Formula, Space group, Case, Functional, Result
Cs4LiAg3Te2S2, "P2, monoclinic", -, HSE06+D3, heat of formation -0.88 eV atom⁻¹
LiAgAlBS4, I-4, (101) surface, r2SCAN, surface formation energy 0.44 J m⁻²
PdPtIn2, "P-3m1, trigonal", (01-16) surface plane, r2SCAN, work function Φ 4.48 eV
Ni8Ir18Au, Immm, -, r2SCAN, heat of formation 0.05 eV atom⁻¹
Be31InPTe31, P1, -, r2SCAN, density ρ 4.98 g/cc; energy relative to competing phases 11 meV per atom; cohesive energy 3.48 eV atom⁻¹
K2PdSi5S12, "I4/mcm, tetragonal", P(S), "r2SCAN, against HSE06's band edges", acceptor transition level relative to the valence band maximum 1.30 eV; depth of the deepest CTL from the closest band edge 1.30 eV
Be7H4Te5, P1, -, r2SCANh, calculated Eg (direct) 3.81 eV; density ρ 4.27 g/cc; energy relative to competing phases 11 meV per atom
RbKCuVSe4, F222, -, r2SCAN+rVV10, shear modulus 10 GPa; Young's modulus 27 GPa